{"formula": "TlLi2AsBr6", "sg": "R-3", "xc": "LDA", "mean atomic volume [Å³/atom]": 28.0}
{"formula": "Ta4Au", "sg": "I4/m", "case": "-1% biaxial strain in the (110) plane", "xc": "r2SCAN", "mean atomic volume [Å³/atom]": 17.7}